hafnium(IV) silicate (HfSiO4) [No. 141], B-vacancy pair (B(Si)–v(O)), charge 0, spin 1/2, about Cs symmetry, nucleus: O with 1 B at 1.39 Å and 2 Hf at 2.25 Å, 4.42 Å from the atom with the most spin
functional: hybrid DFT (HSE06)
principal ¹⁷O hyperfine value (smallest in size): -4.00 MHz
principal ¹⁷O hyperfine value (middle in size): -4.04 MHz
principal ¹⁷O hyperfine value (largest in size): -14.0 MHz
core-polarization part of the isotropic ¹⁷O hyperfine coupling: 2.04 MHz

HfZrO4 [Pc], Al on Zr's site next to Sc on Hf's site, polar orthorhombic phase, Hf and Zr in alternate (001) planes, charge -1, spin 1/2, about C1 symmetry, nucleus: O with 1 Al at 1.94 Å, 1 Sc at 2.41 Å and 1 Zr at 2.41 Å, with the most spin
functional: hybrid DFT (HSE06)
remark: this charge is never the stable one
principal ¹⁷O hyperfine value (smallest in size): 76.2 MHz
principal ¹⁷O hyperfine value (middle in size): 76.9 MHz
principal ¹⁷O hyperfine value (largest in size): -306 MHz
core-polarization part of the isotropic ¹⁷O hyperfine coupling: 109 MHz

MgO [Fm-3m], B on Mg's site next to Sc on Mg's site, charge -1, spin 1/2, about Cs symmetry, nucleus: O with 1 B at 1.37 Å and 5 Mg at 2.05 to 2.41 Å, 1.37 Å from the atom with the most spin
functional: hybrid DFT (HSE06)
principal ¹⁷O hyperfine value (smallest in size): 3.68 MHz
principal ¹⁷O hyperfine value (middle in size): 6.12 MHz
principal ¹⁷O hyperfine value (largest in size): -34.5 MHz
core-polarization part of the isotropic ¹⁷O hyperfine coupling: 9.39 MHz

monoclinic zirconium(IV) oxide, Co at the Zr position, charge -1, spin 2, about C1 symmetry, nucleus: O with 3 Zr at 2.11 to 2.21 Å and 1 Co at 2.33 Å, 2.33 Å from the atom with the most spin
functional: hybrid DFT (HSE06)
principal ¹⁷O hyperfine value (smallest in size): -4.89 MHz
principal ¹⁷O hyperfine value (middle in size): -5.09 MHz
principal ¹⁷O hyperfine value (largest in size): -11.9 MHz
core-polarization part of the isotropic ¹⁷O hyperfine coupling: 1.41 MHz

monoclinic hafnium(IV) oxide, Hg at the Hf position, charge -3, spin 1/2, about C1 symmetry, nucleus: O with 3 Hf at 2.03 to 2.15 Å, 2.55 Å from the atom with the most spin
functional: hybrid DFT (HSE06)
remark: this charge is never the stable one
principal ¹⁷O hyperfine value (smallest in size): -63.1 MHz
principal ¹⁷O hyperfine value (middle in size): -63.3 MHz
principal ¹⁷O hyperfine value (largest in size): -77.8 MHz
core-polarization part of the isotropic ¹⁷O hyperfine coupling: 2.83 MHz

alpha-Al2O3 [R-3c], C on Al's site next to Ge on Al's site, charge -1, spin 1/2, about C3 symmetry, nucleus: O with 4 Al at 1.84 to 1.98 Å, 4.13 Å from the atom with the most spin, mean of 3 alike
functional: hybrid DFT (HSE06)
remark: this charge is never the stable one
principal ¹⁷O hyperfine value (smallest in size): -3.58 MHz
principal ¹⁷O hyperfine value (middle in size): -3.62 MHz
principal ¹⁷O hyperfine value (largest in size): -5.66 MHz
core-polarization part of the isotropic ¹⁷O hyperfine coupling: 0.38 MHz

4H-carborundum, Ti-O pair (Ti(Si)–O(i)), 4H polytype, charge -1, spin 1/2, on the quasi-cubic site of Si, about Cs symmetry, nucleus: O with 1 C at 1.40 Å, 1 Si at 1.62 Å and 1 Ti at 1.95 Å, part of the defect, 1.95 Å from the atom with the most spin
functional: hybrid DFT (HSE06)
remark: this charge is never the stable one; sensitive to the k-mesh
principal ¹⁷O hyperfine value (smallest in size): -20.0 MHz
principal ¹⁷O hyperfine value (middle in size): -20.2 MHz
principal ¹⁷O hyperfine value (largest in size): -22.7 MHz
core-polarization part of the isotropic ¹⁷O hyperfine coupling: -0.40 MHz

wurtzite zinc monoxide, Rh at the Zn position, charge +1, spin 1, about C3v symmetry, nucleus: O with 3 Zn at 1.98 Å and 1 Rh at 2.08 Å, 2.08 Å from the atom with the most spin
functional: hybrid DFT (HSE06)
principal ¹⁷O hyperfine value (smallest in size): -0.18 MHz
principal ¹⁷O hyperfine value (middle in size): -0.18 MHz
principal ¹⁷O hyperfine value (largest in size): 3.19 MHz
core-polarization part of the isotropic ¹⁷O hyperfine coupling: -1.65 MHz

alpha-quartz germanium(IV) oxide [No. 152], Al-vacancy pair (Al(Ge)–v(O)), charge 0, spin 1/2, about C1 symmetry, nucleus: O with 2 Ge at 1.73 to 1.77 Å, 1.77 Å from the atom with the most spin
functional: hybrid DFT (HSE06)
principal ¹⁷O hyperfine value (smallest in size): -91.0 MHz
principal ¹⁷O hyperfine value (middle in size): -91.6 MHz
principal ¹⁷O hyperfine value (largest in size): -129 MHz
core-polarization part of the isotropic ¹⁷O hyperfine coupling: 7.93 MHz

β-gallium sesquioxide, Be-S pair (Be(Ga)–S(O)), charge 0, spin 1/2, on the Ga site with 4 O at a mean 1.84 Å and the O site with 3 Ga at a mean 1.91 Å, about Cs symmetry, nucleus: O with 1 Be at 1.61 Å and 2 Ga at 1.84 to 1.93 Å, 2.81 Å from the atom with the most spin, mean of 2 alike
functional: hybrid DFT (HSE06)
remark: this charge is never the stable one
principal ¹⁷O hyperfine value (smallest in size): -2.47 MHz
principal ¹⁷O hyperfine value (middle in size): -2.64 MHz
principal ¹⁷O hyperfine value (largest in size): -26.8 MHz
core-polarization part of the isotropic ¹⁷O hyperfine coupling: 6.67 MHz

anatase TiO2 [I41/amd], Y on Ti's site, charge 0, spin 1/2, about C2v symmetry, nucleus: O with 3 Ti at 1.91 to 2.00 Å, 2.67 Å from the atom with the most spin, mean of 4 alike
functional: hybrid DFT (HSE06)
remark: a lower, rearranged state exists
principal ¹⁷O hyperfine value (smallest in size): -3.19 MHz
principal ¹⁷O hyperfine value (middle in size): -3.29 MHz
principal ¹⁷O hyperfine value (largest in size): -22.3 MHz
core-polarization part of the isotropic ¹⁷O hyperfine coupling: 5.20 MHz

α-quartz silicon(IV) oxide, As-Ga pair (As(Si)–Ga(Si)), charge -1, spin 1/2, about C1 symmetry, nucleus: O with 2 Si at 1.60 to 1.61 Å, 4.21 Å from the atom with the most spin
functional: hybrid DFT (HSE06)
remark: this charge is never the stable one
principal ¹⁷O hyperfine value (smallest in size): -4.28 MHz
principal ¹⁷O hyperfine value (middle in size): -4.42 MHz
principal ¹⁷O hyperfine value (largest in size): -10.2 MHz
core-polarization part of the isotropic ¹⁷O hyperfine coupling: 1.39 MHz

cubic yttrium sesquioxide, Al-N pair (Al(Y)–N(O)), charge +2, spin 1/2, on the Y site with 6 O at a mean 2.28 Å, about C1 symmetry, nucleus: O with 1 Al at 1.81 Å and 3 Y at 2.30 to 2.45 Å, 2.73 Å from the atom with the most spin
functional: hybrid DFT (HSE06)
principal ¹⁷O hyperfine value (smallest in size): -1.56 MHz
principal ¹⁷O hyperfine value (middle in size): -1.80 MHz
principal ¹⁷O hyperfine value (largest in size): -8.60 MHz
core-polarization part of the isotropic ¹⁷O hyperfine coupling: 1.67 MHz

A-type lanthanum sesquioxide, Ge at the La position, charge -2, spin 1/2, about C1 symmetry, nucleus: O with 3 La at 2.24 to 2.33 Å, 2.66 Å from the atom with the most spin
functional: hybrid DFT (HSE06)
remark: this charge is never the stable one
principal ¹⁷O hyperfine value (smallest in size): -2.74 MHz
principal ¹⁷O hyperfine value (middle in size): -3.40 MHz
principal ¹⁷O hyperfine value (largest in size): -20.2 MHz
core-polarization part of the isotropic ¹⁷O hyperfine coupling: 4.35 MHz

wurtzite aluminium nitride, O-S pair (O(N)–S(N)), charge +1, spin 1/2, about C1 symmetry, nucleus: O with 4 Al at 1.87 to 2.04 Å, part of the defect, 1.97 Å from the atom with the most spin
functional: hybrid DFT (HSE06)
remark: this charge is never the stable one
principal ¹⁷O hyperfine value (smallest in size): -173 MHz
principal ¹⁷O hyperfine value (middle in size): -174 MHz
principal ¹⁷O hyperfine value (largest in size): -206 MHz
core-polarization part of the isotropic ¹⁷O hyperfine coupling: 5.50 MHz

cassiterite (tin(IV) oxide), C at the O position, charge +3, spin 1/2, about C1 symmetry, nucleus: O with 1 C at 1.37 Å and 2 Sn at 2.12 to 2.17 Å, 1.37 Å from the atom with the most spin
functional: hybrid DFT (HSE06)
remark: this charge is never the stable one; a lower, rearranged state exists
principal ¹⁷O hyperfine value (smallest in size): 7.35 MHz
principal ¹⁷O hyperfine value (middle in size): 8.72 MHz
principal ¹⁷O hyperfine value (largest in size): -76.4 MHz
core-polarization part of the isotropic ¹⁷O hyperfine coupling: 23.1 MHz